DFT results

Formula & Case & Method & Result \\
\hline
the gas-phase protolysis SnCl2 + CH3SH → Sn(CH3S)Cl + HCl & - & ωB97X-D3(BJ) & Sn-Cl distance (reacting bond in the first reactant) 2.35 Å; Sn-Cl Mayer bond order (reacting bond in the first reactant) 1.01; Hirshfeld charge on the Sn in the first reactant 0.49 e; H-S distance (reacting bond in the second reactant) 1.34 Å; H-S Mayer bond order (reacting bond in the second reactant) 0.98 \\
the gas-phase protolysis SnCl4 + (CH3)2NNH2 → Sn(CH3N(CH3)NH)Cl3 + HCl & - & ωB97X-D3(BJ) & Sn-Cl distance (reacting bond in the first reactant) 2.28 Å; Sn-Cl Mayer bond order (reacting bond in the first reactant) 1.04; Hirshfeld charge on the Sn in the first reactant 0.56 e; H-N distance (reacting bond in the second reactant) 1.01 Å; H-N Mayer bond order (reacting bond in the second reactant) 0.99 \\
reactant complex of the gas-phase ligand exchange SnCl2 + SiH3N(CH3)2 → Sn(N(CH3)2)Cl + SiH3Cl & spin singlet & ωB97X-D3(BJ) & Sn-Cl distance (bond that the reaction breaks) 2.40 Å; Sn-Cl Mayer bond order (bond that the reaction breaks) 0.84; Si-N distance (bond that the reaction breaks) 1.80 Å; Si-N Mayer bond order (bond that the reaction breaks) 0.84; Sn-N distance (bond that the reaction forms) 2.37 Å; Sn-N Mayer bond order (bond that the reaction forms) 0.34 \\